- AgAlS2 (space group Pna21): HSE06+BSE real part of the complex refractive index at 589 nm with excitonic effects 2.541; vs measured: AgAlS2 (chalcopyrite, I-42d): refractive index = 2.3
- AcScTeO6 (space group P312): HSE06+BSE real part of the complex refractive index at 589 nm with excitonic effects 2.013
- 4H-zinc sulphide (space group P6_3mc, no. 186), under an applied pressure of 2.5 GPa: G0W0+BSE real part of the complex refractive index at 589 nm with excitonic effects 2.476; vs measured: ZnS (phase not stated) at ambient pressure: refractive index = 2.37 (bulk value)
- Al2SiO5 (space group Cmcm): HSE06+BSE real part of the complex refractive index at 589 nm with excitonic effects 1.787; vs measured: Al2SiO5 (sillimanite, Pnma): refractive index = 1.66 (at 589 nm)
- NaLuO2 (space group P63/mmc): HSE06+BSE real part of the complex refractive index at 589 nm with excitonic effects 1.993
- gamma-tellurium dioxide: HSE06+BSE real part of the complex refractive index at 589 nm with excitonic effects 2.414; vs measured: TeO2 (P41212): refractive index = 2.35
- Mg3SSe2 (space group Immm, no. 71), under an applied pressure of 2.5 GPa: HSE06+BSE real part of the complex refractive index at 589 nm with excitonic effects 2.657
- zirconium germanate (ZrGeO4) (space group I4_1/amd, no. 141): HSE06+BSE real part of the complex refractive index at 589 nm with excitonic effects 2.100
- yttrium oxybromide (YOBr) (space group P4/nmm, no. 129), lattice parameters set to LaOBr values: G0W0+BSE real part of the complex refractive index at 589 nm with excitonic effects 2.142
- Na2TlInBr4 (space group P2/m): HSE06+BSE real part of the complex refractive index at 589 nm with excitonic effects 2.308
- ordered MgSe0.25Te0.75 (space group R3m, no. 160): G0W0+BSE real part of the complex refractive index at 589 nm with excitonic effects 2.417
- Zn2ZrO4 (space group Pbam, no. 55): HSE06+BSE real part of the complex refractive index at 589 nm with excitonic effects 2.111
- C4S6 (space group P2_1/c, no. 14): G0W0+BSE real part of the complex refractive index at 589 nm with excitonic effects 2.453
- NaLiSrBr4 (space group Cm, no. 8): HSE06+BSE real part of the complex refractive index at 589 nm with excitonic effects 1.871
- spinel magnesium orthogermanate: HSE06+BSE real part of the complex refractive index at 589 nm with excitonic effects 1.841; vs measured: refractive index = 1.768 (spinel, at 589 nm)
- yttrium oxyselenide (Y2O2Se) (space group P-3m1, no. 164), +1.2% (0001) biaxial strain: HSE06+BSE real part of the complex refractive index at 589 nm with excitonic effects 2.351
- HfSi2GeO8 (space group Cmm2, no. 35), under an applied pressure of 1.5 GPa: HSE06+BSE real part of the complex refractive index at 589 nm with excitonic effects 2.002
- SiSSe (space group Cc, no. 9): HSE06+BSE real part of the complex refractive index at 589 nm with excitonic effects 2.612
- BaSrScSbO6 (space group Cm, no. 8): HSE06+BSE real part of the complex refractive index at 589 nm with excitonic effects 2.100
- indium disilicate (In2Si2O7) (space group C2/m, no. 12), under uniaxial strain of -1% in the [001] direction: HSE06+BSE real part of the complex refractive index at 589 nm with excitonic effects 1.885
- tetragonal zirconium dioxide: HSE06+BSE real part of the complex refractive index at 589 nm with excitonic effects 2.335; vs measured: ZrO2 (tetragonal, P42/nmc): refractive index = 2.05 (film, visible region, approximate)
- Na3TeF (space group Pm-3m), +1.2% uniaxial strain along [111]: HSE06+BSE real part of the complex refractive index at 589 nm with excitonic effects 2.401
- YCuOTe (space group P4/nmm, no. 129), under an applied pressure of 5 GPa: HSE06+BSE real part of the complex refractive index at 589 nm with excitonic effects 3.153
- strontium aluminate (SrAl2O4) (space group Fd-3m, no. 227): HSE06+BSE real part of the complex refractive index at 589 nm with excitonic effects 1.885; vs measured: SrAl2O4 (P21): refractive index = 1.649 (at 589 nm, least principal value)